Simulation summary

Formula	Case	Theory	Remark	Shortest O-Ti bond length between adsorbate and surface [Å]
atomic O adsorbed on TiN(111), with a full layer of O in the places of the next N	coverage 1.08 per nm²	rev-vdW-DF2	an idealized termination; a bond of the surface opens	1.62